First-principles data

AgAu7Sb8Sn8 (P1) by GGA-PBEsol => avg. distance from Ag to its 6 NNs 2.752 angstrom